First-principles data

[rev-vdW-DF2] otherwise H-terminated Si(001)-2×1, band of the rock of GeH3 bonded to Si (mixed with the rock of GeH3 bonded to Ge; motion of the slab's own bonds; 2 modes per cell) at the reacting site after the step Ge2H6(g) → GeH3* + GeH3* (at the two atoms of one dimer (bare Si and bare Ge)), in-plane cell area of 2.4 nm² (remark: not checked against measurements; the product may have lower forms): IR intensity per cell from the dynamic dipole normal to the surface = 0.8 km/mol